Simulation summary

* Co<sub>2</sub>ZrSi<sub>2</sub> (100) (space group I4/mmm, #139), 3.7 Å film: vdW-DF2 work function 4.46 eV
* Al<sub>2</sub>Cu, film, in (100) orientation,, about 9 Å thick: DFT-r2SCAN work function 4.14 eV
* TaReSi<sub>4</sub> (100) (space group C2/m, #12), 7.9 Å film: DFT-PBE work function 4.91 eV
* AlPN<sub>2</sub>, Ge<sub>Al</sub> in a sheet, 12.5% Ge: PBE+D3(BJ) (remark: doubtful) work function 4.39 eV
* HfSeTe, 2D form: DFT-PBEsol work function 4.82 eV
* YScPb (100) (space group I4/mmm, #139), 9.0 Å film: DFT-r2SCAN work function 3.58 eV
* L12 ZrIr<sub>3</sub> (111) (space group Pm-3m, #221), 4.6 Å film: DFT-PBEsol work function 4.68 eV
* breithauptite (nickel monoantimonide) (space group P6<sub>3</sub>/mmc, #194), (11-20) slab, 3.9 Å film: DFT-PBE work function 4.21 eV